1. methylated amorphous SiO2 (a model of SiOCH), with 2.8 Si-CH3 and 1.4 OH per nm², reaction O-H* + MoF6 → O-MoF5* + HF, 1.45 nm² cell: rev-vdW-DF2//r2SCAN+rVV10 (remark: not checked against measurements; one patch of a glass that a learned potential made; the slab may have a lower form) final-state energy with products adsorbed, relative to reactants at infinite separation -0.42 eV, overall energy change of reaction from isolated reactants to isolated products -0.16 eV, gaseous product desorption energy 0.26 eV
2. Rh thermal ALD process Rh(CH2CHCH2)3/O2/CH3OH on Rh(111), doses: 10 Pa for 2 s then 100 Pa for 10 s then 100 Pa for 10 s, with 5 s purges: a mean-field microkinetic model on rev-vdW-DF2 (worse than guessing on published processes) (remark: this model missed its lab check; depends on steps whose barriers are unknown; the model has no sink for the precursor's carbon, so any that stays limits growth; self-limited growth) net Rh growth per cycle at 200 °C 0.37 atoms/nm², net Rh growth per cycle at 300 °C 1.3 atoms/nm², net Rh growth per cycle at 400 °C 1.3 atoms/nm²
3. CCHC(C)CHCCHC_ads on ruthenium (10-11): r2SCAN+rVV10//rev-vdW-DF2 (remark: the same calculation in rev-vdW-DF2 missed its lab check) formation energy with CH4(g) and H2(g) as reference states 7.73 eV
4. bare (10-10) facet of hexagonal wurtzite ZnO, surface O atom (bonded to 3 Zn, and to Hf of the adsorbate; level with the adsorbate-free surface's top heavy atom) beside the adsorbed product of the step Hf(NEtMe)4 → Hf(NEtMe)3* + NEtMe*, at a coverage of 0.75/nm²: r2SCAN ΔSCF on r2SCAN+rVV10 geometries (remark: its lab check passed, but had no case like this; the product may have lower forms) O 1s core-level binding energy (CLBE, from the surface's pre-adsorption vacuum level, aligned to one measured peak) 535.26 eV, XPS chemical shift of O 1s from the substrate component -0.21 eV, O 1s CLS in the initial-state approximation, relative to the substrate peak -0.31 eV, final-state contribution to the O 1s core-level shift relative to the substrate peak 0.10 eV